{"compound": "NiNbTa", "space_group": "Fmmm", "system": "neutral tantalum vacancy defect (v(Ta)), 36-atom supercell", "method": "PBEsol+DMFT", "maximum PM-phase persistent d-shell moment [μ_B]": 0.135, "maximum instantaneous local moment of a d shell [μ_B]": 1.759}
{"compound": "Au8Ir", "space_group": "I4/mmm", "method": "r2SCAN-L", "remark": "doubtful: it includes the strain energy of another functional's geometry", "formation energy from the elements [eV per atom]": 0.15}